Ru2CoPt4Cu (P4/mmm), -1% biaxial strain in the (001) plane; PBEsol; DOS near EF (about ±0.2 eV): 1.144 states/eV per atom; spin polarisation near the Fermi level: -6.26 %; largest single-site spin moment (m_max): 1.819 Bohr magnetons; magneto-crystalline anisotropy energy (MAE) per volume (positive values favour an easy axis): -1.770 MJ/m³; orbital magnetic moment μL of the most magnetic species: 0.041 Bohr magnetons; strain-induced change in total energy: 3.581 meV/atom